NaSc₃(H₂PO₃)₆(HPO₃)₂ in P1̄, #2 by r²SCAN => net magnetization 0.00 μB/atom
murdochite-type Ni6MnO8 in Fm-3m by PBEsol (remark: the magnetic order is undecided) => net magnetization 0.20 μB/atom